Computed values

We ran r2SCAN on tetragonal Au2CaAs2 in I4/mmm, no. 139 and found that its c-axis resistivity–mean free path product is 12.44 10⁻¹⁶ Ω m².